- orthorhombic HfO2 (Pmn2_1), T = 600 K: r2SCAN lattice thermal conductivity 6.3 W/(m K), isotopically pure lattice thermal conductivity 6.3 W/(m K), lattice thermal conductivity in 100 nm grains 4.5 W/(m K), lattice thermal diffusivity 1.8 mm²/s, isochoric heat capacity 3.43 MJ/(m³ K), heat capacity weighted anharmonic linewidth percent of frequency 4.4
- Ca3SiO (Pm-3m), holes: HSE06 + SOC highest power factor over relaxation time (300 K) 7.8 ×10¹⁰ W/(m K² s), highest power factor over relaxation time (600 K) 23 ×10¹⁰ W/(m K² s), highest power factor over relaxation time (900 K) 41 ×10¹⁰ W/(m K² s)
- cubic Pr3Sb5O12 (I-43m), T = 300 K: r2SCAN lattice thermal conductivity 1.6 W/(m K), isotopically pure lattice thermal conductivity 1.6 W/(m K), lattice thermal conductivity in 100 nm grains 1.2 W/(m K), lattice thermal diffusivity 0.79 mm²/s, isochoric heat capacity 1.98 MJ/(m³ K), heat capacity weighted anharmonic linewidth percent of frequency 5.2
- monoclinic Mg2Mn3O8 (C2/m): HSE06 electronic permittivity 5.02, refractive index 2.24, birefringence 0.504, reflectance below the gap 0.146, electronic polarisability 18.0 Å³ per formula unit
- tetragonal TlAlF4 (I4/mcm), n-type carriers: HSE06 + SOC highest power factor over relaxation time (300 K) 13 ×10¹⁰ W/(m K² s), highest power factor over relaxation time (600 K) 39 ×10¹⁰ W/(m K² s), highest power factor over relaxation time (900 K) 66 ×10¹⁰ W/(m K² s)
- monoclinic ZnSeO3 (P2_1/c), T = 300 K: r2SCAN lattice thermal conductivity (a) 3.0 W/(m K), lattice thermal conductivity (b) 2.4 W/(m K), lattice thermal conductivity (c) 2.8 W/(m K)
- orthorhombic HgSO4 (Pmn2_1), n-type carriers: HSE06 + SOC Seebeck coefficient at 600 K (doping 1e+18 per cm³) -465 μV/K, Seebeck coefficient at 600 K (doping 1e+19 per cm³) -271 μV/K, Seebeck coefficient at 600 K (doping 1e+20 per cm³) -105 μV/K
- Ba2Ta2O7 (Cmcm), at 300 K: r2SCAN lattice thermal conductivity 3.5 W/(m K), isotopically pure lattice thermal conductivity 3.5 W/(m K), lattice thermal conductivity in 100 nm grains 2.8 W/(m K), lattice thermal diffusivity 1.5 mm²/s, isochoric heat capacity 2.24 MJ/(m³ K), heat capacity weighted anharmonic linewidth percent of frequency 2.9
- MnP-type NiGe, T = 300 K: r2SCAN cubic forces at classical thermal displacements percent of harmonic 20, four phonon percent of heat carrying phonons scattering 6, tunnelling percent of conductivity 3
- rhombohedral WTeO6 (R-3), p-type conduction: HSE06 + SOC Seebeck coefficient at 900 K (doping 1e+18 per cm³) 848 μV/K, Seebeck coefficient at 900 K (doping 1e+19 per cm³) 650 μV/K, Seebeck coefficient at 900 K (doping 1e+20 per cm³) 452 μV/K, Seebeck coefficient at 900 K (doping 1e+21 per cm³) 256 μV/K
- AgPtAsS2 (Cmc21): r2SCAN energy above hull 0.0 meV/atom, cohesive energy 3.84 eV/atom, density 7.57 g/cm³, formation energy with spin-orbit coupling -0.371 eV/atom
- CsNa2Be6(BO3)5 (C2): r2SCAN isochoric specific heat at 298 K 0.772 J/(g K)